r2SCAN with HSE06 band edges gives Pd substituting for Sc in ScAl7N8 (space group Cm, #8) (an ordered alloy, with the pure elements as reservoirs) (remark: not checked against measurements) a formation energy with Fermi level in mid gap of 7.18 eV and a most stable charge with Fermi level in mid gap of 0.00 e.